Computed values

## ordered Ge<sub>0.5</sub>Si<sub>6.5</sub>C in Cm, neutral Si vacancy defect (site 8 of 10), 32-atom supercell
HISS results
mean density of states in a window of roughly ±0.4 eV centred on E<sub>F</sub>: 0.086 states/eV per atom

## BSF in P2<sub>1</sub>/m, neutral interstitial S, 24-atom simulation cell, with respect to the elemental phases
DFT-LDA results
remark: doubtful: it includes the strain energy of another functional's geometry
formation energy: 1.3 eV

## W<sub>2</sub>S<sub>5</sub>O in C2/m
r2SCAN meta-GGA results
theoretical density: 4.186 g/cc
average nearest-neighbor distance ⟨d<sub>NN</sub>⟩: 2.111 Å
a-axis lattice constant: 8.051 Å
unit-cell edge length b: 9.053 Å
c-axis length: 5.923 Å
angle β between the conventional lattice vectors a and c: 91.33 deg

## Rh<sub>3</sub>Ru(100) surface in I4/mmm, 7.5 Å thick layer
DFT (PBEsol) results
mean density of states in a window of roughly ±0.2 eV centred on E<sub>F</sub>: 1.685 states/eV per atom

## RhNb(101) surface in P4/mmm, 9.1 Å thick layer
r2SCAN meta-GGA results
mean density of states in a window of roughly ±0.2 eV centred on E<sub>F</sub>: 0.885 states/eV per atom

## BaGeAs<sub>2</sub> in I-42d
DFT (PBEsol) results
elastic modulus C<sub>44</sub>: 13.71 GPa
Poisson's ratio (Voigt–Reuss–Hill average): 0.316
speed of sound (longitudinal, polycrystalline): 3.521 km s⁻¹
polycrystalline transverse sound velocity: 1.827 km s⁻¹
Debye temperature from elastic constants: 201.9 K

## orthorhombic CuSrO<sub>2</sub>, substitutional Gd on the Sr site, 1 out of 8
PET-OMat-S (machine-learned potential) results
substitution energy E<sub>sub</sub>: -1.5 eV

## In<sub>3</sub>P<sub>2</sub>Sb in P3m1, neutral interstitial P, 48-atom supercell
r²SCAN+D4 results
remark: doubtful: the moment doesn't fit the electron count, so bands are partly filled on this k-mesh
net spin magnetic moment per cell: 0.556 Bohr magnetons
largest atomic spin magnetic moment: 0.147 Bohr magnetons

## GaAlPdLaGe in C2
mBEEF results
remark: doubtful: it includes the strain energy of another functional's geometry
alloy formation enthalpy from the Imm2 parent compounds LaPdGa<sub>2</sub>Ge and LaPdAl<sub>2</sub>Ge: 23.08 meV/atom

## Al<sub>3</sub>Ga<sub>2</sub>In<sub>2</sub>N<sub>7</sub> in R3m, neutral Al vacancy defect (site 1 of 3), 42-atom supercell
r²SCAN+rVV10 results
net spin magnetic moment per cell: 3 Bohr magnetons
largest atomic spin magnetic moment: 0.603 Bohr magnetons

## Ag4Cu3 in C2/m
SCAN+rVV10 results
remark: doubtful: it includes the strain energy of another functional's geometry
E<sub>f</sub>: 0.1 eV per atom

## Zn<sub>2</sub>LaMg<sub>2</sub>(100) surface in I4/mmm, 4.3 Å thick layer
rMS-RPBEl results
mean density of states in a window of roughly ±0.2 eV centred on E<sub>F</sub>: 1.030 states/eV per atom

## Ti2Ru4PtAl3 in R3m, neutral Al-on-Ti antisite (next to 6 Al, 1 Pt and 7 Ru), 30-atom cell, from the pure elements
HSE06 hybrid DFT results
remark: doubtful: it includes the strain energy of another functional's geometry
formation energy: 0.5 eV

## GaAu<sub>2</sub>La<sub>2</sub> in P4/mbm, substitutional Y on the La site, 1 out of 12
HSE06 hybrid DFT results
mean density of states in a window of roughly ±0.4 eV centred on E<sub>F</sub>: 0.575 states/eV per atom

## Ge<sub>6</sub>S<sub>3</sub>Se<sub>2</sub>Te in Cm, neutral Se-on-Ge antisite (next to 4 S, 1 Se and 1 Te), 36-atom simulation cell, with respect to the elemental phases
DFT (PBEsol) results
remark: doubtful
formation energy: 1.3 eV

## AgCu6 in R-3
DFT (PBEsol) results
E<sub>f</sub>: 0.1 eV per atom